Computed values

When p-type transport in Ba₂Nb₂O₇ in Cmc2₁ is calculated with HSE06 + SOC, the Seebeck coefficient at 900 K and a carrier concentration of 1e+18 cm⁻³ is 784 μV/K, the Seebeck coefficient at 900 K and a carrier concentration of 1e+19 cm⁻³ is 586 μV/K, the Seebeck coefficient at 900 K and a carrier concentration of 1e+20 cm⁻³ is 387 μV/K and the Seebeck coefficient at 900 K and a carrier concentration of 1e+21 cm⁻³ is 183 μV/K.
We ran r2SCAN and HSE06 on Sr₃IrO₆ in P2₁/c and found that its optical dielectric constant is 4.59, its ionic part of the relative permittivity is 11.6, its refractive index is 2.14, its linear birefringence is 0.048, its normal-incidence reflectance below the band gap is 0.132 and its αel is 19.1 Å³ per formula unit.
We ran DFT-r2SCAN on Zn₂MoO₄(TeO₃) in P2₁ and found that its position of the strongest Raman peak is 934 cm^-1, its percentage share of the strongest Raman line in the spectrum's area is 24, its scattering efficiency per unit path length and solid angle of the strongest Raman peak is 370 ×10⁻⁹ per cm per sr, its total Raman efficiency S_tot is 1500 ×10⁻⁹ per cm per sr and its isotropic average of the electronic dielectric tensor is 3.82.
When n-type carriers in CaAl₂Te₄ in P4/nbm is calculated with r2SCAN + SOC, the (S²σ/τ)_max at room temperature subject to abs(S) ≥ 100 μV/K is 3.4 ×10¹⁰ W/(m K² s).
We ran r2SCAN+rVV10 on CaGaAlSe4 in P4/nbm and found that its Ca-projected mean phonon frequency is 127 cm^-1, its Ga-projected mean phonon frequency is 186 cm^-1, its Al-projected mean phonon frequency is 304 cm^-1 and its Se-projected mean phonon frequency is 144 cm^-1.
When YScO3 in R-3 is calculated with DFT-r2SCAN, the strongest IR peak position is 304 cm^-1, the IR intensity of the most intense mode is 1897 km/mol, the sum of infrared (IR) band intensities is 5156 km/mol and the maximum polar LO phonon wavenumber is 676 cm^-1.
When n-type carriers in La₂Bi₄O₉ in C2 is calculated with r2SCAN + SOC, the maximum power factor divided by relaxation time at room temperature is 11 ×10¹⁰ W/(m K² s), the maximum power factor divided by relaxation time at 600 K is 23 ×10¹⁰ W/(m K² s) and the maximum power factor divided by relaxation time at 900 K is 32 ×10¹⁰ W/(m K² s).
When Cu₂MgSiTeSe₃ in Cm (300 K) is calculated with DFT-r2SCAN, the a-axis lattice thermal conductivity of a single 100 nm grain is 2.0 W/mK, the single-grain lattice thermal conductivity κl (b axis, 100 nm grain) is 2.4 W/mK and the phonon thermal conductivity in the c direction inside one 100 nm grain is 1.8 W/mK.
We ran DFT-r2SCAN on Cu3AsS4 in I-42m and found that its thermal expansion coefficient along the a axis at room temperature is 13.3 10⁻⁶/K, its b-axis CTE at room temperature is 13.3 10⁻⁶/K and its c-axis CTE at room temperature is 11.1 10⁻⁶/K. When Cu3AsS4 (enargite, Pmn21) is measured, the linear thermal expansion coefficient is 3.2 10⁻⁶/K.
We ran r2SCAN+rVV10 and HSE06 on Cs₄Fe₂S₅ in P1̄ and found that its maximum polar LO phonon wavenumber is 388 cm^-1.
When p-type transport in CaTiSi₂O₇ in C2 is calculated with r2SCAN + SOC, the Seebeck coefficient at room temperature and a carrier concentration of 1e+18 cm⁻³ is 657 μV/K, the Seebeck coefficient at room temperature and a carrier concentration of 1e+19 cm⁻³ is 459 μV/K, the Seebeck coefficient at room temperature and a carrier concentration of 1e+20 cm⁻³ is 267 μV/K and the Seebeck coefficient at room temperature and a carrier concentration of 1e+21 cm⁻³ is 116 μV/K.
When CuZn₃O(PO₄)₂ in C2/m is calculated with r2SCAN and HSE06, the optical dielectric constant is 3.15, the refractive index is 1.77, the linear birefringence is 0.042, the normal-incidence reflectance below the band gap is 0.078, the αel is 16.5 Å³ per formula unit and the maximum polar LO phonon wavenumber is 1211 cm^-1.
We ran DFT-r2SCAN on LiCu2SbS4 in I-42m (at 300 K) and found that its phonon thermal conductivity along the a axis is 4.7 W/mK, its LTC along the b-axis is 4.7 W/mK and its κL,c is 4.9 W/mK.
We ran HSE06 + SOC on p-type transport in MgIn₂SnAs₄ in I4̄2m and found that its Seebeck coefficient at 900 K and a carrier concentration of 1e+18 cm⁻³ is 600 μV/K, its Seebeck coefficient at 900 K and a carrier concentration of 1e+19 cm⁻³ is 444 μV/K, its Seebeck coefficient at 900 K and a carrier concentration of 1e+20 cm⁻³ is 256 μV/K and its Seebeck coefficient at 900 K and a carrier concentration of 1e+21 cm⁻³ is 112 μV/K.
When La₃MgAlSe₇ in P6₃ (300 K) is calculated with r2SCAN+rVV10, the frequency at which the normalised accumulated lattice thermal conductivity reaches 50% is 31 cm^-1 and the frequency at which the normalised accumulated lattice thermal conductivity reaches 90% is 91 cm^-1.
We ran r2SCAN+U on Ba₂MnO₃ in C2/c and found that its Ba-projected mean phonon frequency is 101 cm^-1, its Mn-projected mean phonon frequency is 212 cm^-1 and its O-projected mean phonon frequency is 304 cm^-1.
When SmCuSb2 in P4/nmm is calculated with DFT-r2SCAN, the ρa(300 K) is 15 micro-ohm cm and the c-axis resistivity at room temperature is 130 micro-ohm cm.
We ran DFT-r2SCAN on Ba₄SrF₁₀ in I4/m (remark: without LO-TO splitting) and found that its highest phonon wavenumber at q = 0 (without LO–TO splitting) is 313 cm^-1.
When PdSnSe3 in C2/m is calculated with r2SCAN and r2SCAN+rVV10, the maximum polar LO phonon wavenumber is 261 cm^-1.
We ran PBEsol+U on Mg₃NiO₄ in Pm3̄m and found that its strongest IR peak position is 407 cm^-1, its IR intensity of the most intense mode is 2898 km/mol, its sum of infrared (IR) band intensities is 4665 km/mol and its maximum polar LO phonon wavenumber is 655 cm^-1.
We ran DFT-r2SCAN on BiInSe3 in Cmc21 and found that its refractive index for light polarized along the a axis is 3.434, its refractive index nb (E ∥ b) is 2.898 and its refractive index for light polarized along the c axis is 3.271.
When buetschliite (K₂Ca(CO₃)₂) is calculated with DFT-r2SCAN, the root-mean-square displacement of oxygen along the c axis at 298 K is 0.156 Å and the root mean square atomic displacement (O, ⊥ c, 298 K) is 0.110 Å.
When SrGeN₂ in C2/c (300 K) is calculated with DFT-r2SCAN, the κph is 3.4 W/mK, the isotopically pure lattice thermal conductivity is 3.5 W/mK, the lattice thermal conductivity at a grain size of 100 nm is 2.7 W/mK, the lattice thermal diffusivity is 1.5 mm²/s, the ρc_v is 2.24 MJ/(m³ K) and the anharmonic linewidth/frequency (heat-capacity-weighted, %) is 1.9.
When Y₂Ni₂O₇ in Fd3̄m (300 K) is calculated with r2SCAN+U, the frequency at which the normalised accumulated lattice thermal conductivity reaches 50% is 70 cm^-1 and the frequency at which the normalised accumulated lattice thermal conductivity reaches 90% is 254 cm^-1.
When MgNb₄O₁₀ in P1 is calculated with r2SCAN + SOC (remark: The undoped crystal's own electrons and holes change the coefficient by 10 μV/K or more up to 10¹⁹ per cm³ at 600 K and up to 10²⁰ at 900 K, and the second set's often at heavier doping and lower temperature too. Those values, of which some even have their sign reversed, hang on the gap, and on giving electrons and holes the same relaxation time. r2SCAN usually makes a gap too narrow. HSE06 gives these bands a gap of 1.26 eV), the thermopower S (undoped, best-conducting direction, 300 K) is -165 μV/K, the thermopower S (undoped, best-conducting direction, 600 K) is -116 μV/K, the thermopower S (undoped, best-conducting direction, 900 K) is -337 μV/K, the Seebeck coefficient S of the undoped material at room temperature along the axis of second-highest conductivity is -654 μV/K, the Seebeck coefficient S of the undoped material at 600 K along the axis of second-highest conductivity is -376 μV/K and the Seebeck coefficient S of the undoped material at 900 K along the axis of second-highest conductivity is -47 μV/K.
When YAg₃P₂S₈ in C2/c (300 K) is calculated with DFT-r2SCAN, the frequency at which the normalised accumulated lattice thermal conductivity reaches 50% is 23 cm^-1 and the frequency at which the normalised accumulated lattice thermal conductivity reaches 90% is 69 cm^-1.
We ran r2SCAN+rVV10 on SbP₅ in Cm and found that its Sb-projected mean phonon frequency is 111 cm^-1 and its P-projected mean phonon frequency is 278 cm^-1.
When MnGeSe₃ in R3̄ is calculated with r2SCAN+rVV10 (remark: without LO-TO splitting), the highest phonon wavenumber at q = 0 (without LO–TO splitting) is 304 cm^-1.
When p-type transport in BaBi₂O₅ in Cmcm is calculated with HSE06 + SOC, the (S²σ/τ)_max at room temperature subject to abs(S) ≥ 100 μV/K is 10 ×10¹⁰ W/(m K² s) and the (S²σ/τ)_max at T = 600 K subject to abs(S) ≥ 100 μV/K is 27 ×10¹⁰ W/(m K² s).
When holes in Ba2GeO2S2 in P21/m is calculated with r2SCAN + SOC, the maximum power factor divided by relaxation time at room temperature is 12 ×10¹⁰ W/(m K² s), the maximum power factor divided by relaxation time at 600 K is 20 ×10¹⁰ W/(m K² s) and the maximum power factor divided by relaxation time at 900 K is 24 ×10¹⁰ W/(m K² s).
We ran r2SCAN + SOC on p-type transport in Sr₂PbO₄ in Pbam and found that its Seebeck coefficient at 900 K and a carrier concentration of 1e+18 cm⁻³ is 849 μV/K, its Seebeck coefficient at 900 K and a carrier concentration of 1e+19 cm⁻³ is 651 μV/K, its Seebeck coefficient at 900 K and a carrier concentration of 1e+20 cm⁻³ is 453 μV/K and its Seebeck coefficient at 900 K and a carrier concentration of 1e+21 cm⁻³ is 258 μV/K.
When p-type transport in Li₂CaHfF₈ in I4̄ is calculated with HSE06 + SOC (remark: The holes are so heavy that they may hop rather than move in bands, which the calculation assumes), the Seebeck coefficient at room temperature and a carrier concentration of 1e+18 cm⁻³ is 836 μV/K, the Seebeck coefficient at room temperature and a carrier concentration of 1e+19 cm⁻³ is 638 μV/K, the Seebeck coefficient at room temperature and a carrier concentration of 1e+20 cm⁻³ is 440 μV/K and the Seebeck coefficient at room temperature and a carrier concentration of 1e+21 cm⁻³ is 242 μV/K.